Calculated properties

When orthorhombic Ba2La2Se5 (Cmce) is calculated with r2SCAN+rVV10, the energy above hull is 6 meV/atom, the cohesive energy is 5.32 eV/atom and the density is 5.79 g/cm³. We ran DFT-r2SCAN on tetragonal MgF2 (I4_1/amd) (at 300 K) and found that its cubic forces at classical thermal displacements percent of harmonic is 17, its four phonon percent of heat carrying phonons scattering is 9 and its tunnelling percent of conductivity is 3. We ran r2SCAN + SOC on n-type carriers in cubic Sc3GaC (Pm-3m) (remark: The undoped crystal's own electrons and holes change the coefficient by 10 μV/K or more up to 10²⁰ per cm³ at 300 K, up to 10²⁰ at 600 K and up to 10²¹ at 900 K, and the second set's often at heavier doping and lower temperature too. Those values hang on the overlap, and on giving electrons and holes the same relaxation time. r2SCAN can close a real gap. HSE06 gives these bands no gap) and found that its highest power factor over relaxation time (300 K) is 5.5 ×10¹⁰ W/(m K² s), its highest power factor over relaxation time (600 K) is 18 ×10¹⁰ W/(m K² s) and its highest power factor over relaxation time (900 K) is 27 ×10¹⁰ W/(m K² s). When monoclinic Sr3IrO6 (P2_1/c) is calculated with r2SCAN and HSE06, the static permittivity is 16.2. We ran DFT-r2SCAN on tetragonal MgPt5As (P4/mmm) and found that its highest phonon frequency is 280 cm-1, its mean phonon frequency is 145 cm-1, its Debye temperature of the mean phonon frequency is 278 K, its widest phonon gap is 14 cm-1, its zero point energy is 26.9 meV/atom and its isochoric specific heat at 298 K is 0.155 J/(g K). When valence-band holes in beta-TeO2 (Pbca) is calculated with r2SCAN + SOC, the Seebeck coefficient at 600 K (doping 1e+18 per cm³) is 606 μV/K, the Seebeck coefficient at 600 K (doping 1e+19 per cm³) is 408 μV/K, the Seebeck coefficient at 600 K (doping 1e+20 per cm³) is 217 μV/K and the Seebeck coefficient at 600 K (doping 1e+21 per cm³) is 69 μV/K. We ran DFT-r2SCAN on monoclinic Ba3PtAl10O20 (C2/m) and found that its rms displacement along one axis at 0 K (Ba) is 0.038 Å, its rms displacement along one axis at 0 K (Pt) is 0.025 Å, its rms displacement along one axis at 0 K (Al) is 0.043 Å and its rms displacement along one axis at 0 K (O) is 0.055 Å. When orthorhombic CaMnO2 (Pmmn) (at 300 K) is calculated with r2SCAN+U, the lattice thermal conductivity is 4.7 W/(m K), the isotopically pure lattice thermal conductivity is 4.7 W/(m K), the lattice thermal conductivity in 100 nm grains is 3.3 W/(m K), the lattice thermal diffusivity is 1.6 mm²/s, the isochoric heat capacity is 2.86 MJ/(m³ K) and the heat capacity weighted anharmonic linewidth percent of frequency is 6.1.